A substitutional beryllium impurity at the aluminum site in α-Al₂O₃ (charge +1, spin 1, about C1 symmetry, nucleus: O with 3 Al at 1.81 to 1.86 Å, 2.63 Å from the atom with the most spin) was studied in DD-PBE0 on HSE06 geometries, where its isotropic ¹⁷O HFCC equals -4.79 MHz, its anisotropic ¹⁷O hyperfine coupling constant b (A∥ = a + 2b) equals -3.26 MHz, its electric quadrupole interaction constant eQV_zz/h of O-17 equals 3.42 MHz and its atomic spin population (Voronoi partitioning) equals 0.042 electrons.